{"formula": "BaFe4O7", "sg": "P63/m", "xc": "r2SCAN+U", "m_h* (ab plane) [m0]": 1.3}